Computed values

4-atom Zn cluster on Si(100)-(2×1):H with one H on each dimer atom, lowest form found, unreacted with the surface by r²SCAN+rVV10 (remark: this method missed its lab check) → binding energy per atom relative to isolated adatoms (positive = bound) 0.20 eV, binding energy of one atom to the rest of the adsorbed cluster, relative to an isolated adatom (positive if bound) 0.23 eV, E_form per atom (vs. bulk metal) 1.21 eV, per-atom atomization energy of the supported cluster, to free atoms and the bare surface 0.47 eV, fragmentation energy, N → 2 + 2 atoms, both fragments adsorbed 0.35 eV
5-atom gold cluster supported on β-Si3N4(10-10) bearing 4.5 NH2 and 4.5 NH per square nanometre, lowest form found, unreacted with the surface by DFT (PBEsol) (remark: the same calculation in r2SCAN+rVV10 missed its lab check; may include a change of the surface itself) → binding energy per atom relative to isolated adatoms (positive = bound) 1.36 eV, binding energy of one atom to the rest of the adsorbed cluster, relative to an isolated adatom (positive if bound) 1.02 eV
Mn4 cluster adsorbed on clean TaC(100), lowest form found, unreacted with the surface by DFT (PBEsol) (remark: the same calculation in r2SCAN+rVV10 missed its lab check) → binding energy per atom relative to isolated adatoms (positive = bound) 1.00 eV, binding energy of one atom to the rest of the adsorbed cluster, relative to an isolated adatom (positive if bound) 2.01 eV, per-atom atomization energy of the supported cluster, to free atoms and the bare surface 3.60 eV, fragmentation energy, N → 2 + 2 atoms, both fragments adsorbed 1.77 eV
Ru2 cluster adsorbed on clean GaN(10-10), lowest form found, unreacted with the surface by HSE06+D3(BJ)//r²SCAN+rVV10 (remark: the same calculation in r2SCAN+rVV10 missed its lab check; the intact adatom is only metastable) → binding energy per atom relative to isolated adatoms (positive = bound) 0.91 eV, binding energy of one atom to the rest of the adsorbed cluster, relative to an isolated adatom (positive if bound) 1.81 eV
Mn4 cluster adsorbed on clean NiAl(110), lowest form found, unreacted with the surface by RPBE (remark: the same calculation in r2SCAN+rVV10 missed its lab check) → binding energy per atom relative to isolated adatoms (positive = bound) 0.14 eV, binding energy of one atom to the rest of the adsorbed cluster, relative to an isolated adatom (positive if bound) 0.28 eV, per-atom atomization energy of the supported cluster, to free atoms and the bare surface 2.46 eV, fragmentation energy, N → 2 + 2 atoms, both fragments adsorbed 0.52 eV
Al5 cluster adsorbed on clean RuO2(110), lowest form found, unreacted with the surface by RPBE (remark: the same calculation in r2SCAN+rVV10 missed its lab check; a larger cell may hold a lower, longer shape; rests on an intact structure that is metastable against reacting with the surface; the slab's magnetism may be an artefact; the flat form isn't level) → binding energy per atom relative to isolated adatoms (positive = bound) 0.14 eV, binding energy of one atom to the rest of the adsorbed cluster, relative to an isolated adatom (positive if bound) 0.44 eV, E_form per atom (vs. bulk metal) -0.89 eV, per-atom atomization energy of the supported cluster, to free atoms and the bare surface 4.05 eV, fragmentation energy, N → 3 + 2 atoms, both fragments adsorbed -0.05 eV
Re5 cluster on Cu(100), lowest form found, unreacted with the surface by RPBE (remark: the same calculation in r2SCAN+rVV10 missed its lab check) → binding energy per atom relative to isolated adatoms (positive = bound) 2.34 eV, binding energy of one atom to the rest of the adsorbed cluster, relative to an isolated adatom (positive if bound) 2.58 eV, E_form per atom (vs. bulk metal) 2.02 eV, per-atom atomization energy of the supported cluster, to free atoms and the bare surface 5.02 eV, fragmentation energy, N → 3 + 2 atoms, both fragments adsorbed 4.12 eV
3-atom tin cluster adsorbed on the α-cristobalite SiO2(101) surface bearing 2.4 trimethylsiloxy and 2.4 OH groups per nm², lowest form found, unreacted with the surface by DFT (PBEsol) (remark: the same calculation in r2SCAN+rVV10 missed its lab check; an atom lies within the surface; may include a change of the surface itself; includes the cost of raising sunken adatoms to the surface; a cluster changed between flat and heaped in this method; the flat form isn't level) → binding energy per atom relative to isolated adatoms (positive = bound) 1.55 eV, binding energy of one atom to the rest of the adsorbed cluster, relative to an isolated adatom (positive if bound) 2.60 eV
Sb6 cluster adsorbed on clean ZrN(100), lowest form found, unreacted with the surface by DFT (PBEsol) (remark: the same calculation in r2SCAN+rVV10 missed its lab check; the flat form isn't level) → binding energy per atom relative to isolated adatoms (positive = bound) -0.12 eV, binding energy of one atom to the rest of the adsorbed cluster, relative to an isolated adatom (positive if bound) -0.20 eV, per-atom atomization energy of the supported cluster, to free atoms and the bare surface 3.39 eV, fragmentation energy, N → 4 + 2 atoms, both fragments adsorbed 0.34 eV, fragmentation energy, N → 3 + 3 atoms, both fragments adsorbed 0.50 eV
cluster of 3 rhodium atoms on the bare La2O3(0001) surface, hexagonal polymorph, lowest form found, unreacted with the surface by r²SCAN+rVV10 (remark: this method missed its lab check) → binding energy per atom relative to isolated adatoms (positive = bound) 0.88 eV, binding energy of one atom to the rest of the adsorbed cluster, relative to an isolated adatom (positive if bound) 1.70 eV, E_form per atom (vs. bulk metal) 2.50 eV, per-atom atomization energy of the supported cluster, to free atoms and the bare surface 3.29 eV
6-atom rhenium nucleus on the surface of monolayer MoTe2, lowest form found, unreacted with the surface by HSE06+D3(BJ)//r²SCAN+rVV10 (remark: the same calculation in r2SCAN+rVV10 missed its lab check; an atom lies within the surface; includes the cost of raising sunken adatoms to the surface; rests on an intact structure that is metastable against reacting with the surface; the program warned about an electronic state) → binding energy per atom relative to isolated adatoms (positive = bound) -0.53 eV
supported Nb_2 cluster on bare m-HfO2(-111), lowest form found, unreacted with the surface by HSE06+D3(BJ)//r²SCAN+rVV10 (remark: the same calculation in r2SCAN+rVV10 missed its lab check; rests on an intact structure that is metastable against reacting with the surface) → binding energy per atom relative to isolated adatoms (positive = bound) 1.26 eV, binding energy of one atom to the rest of the adsorbed cluster, relative to an isolated adatom (positive if bound) 2.51 eV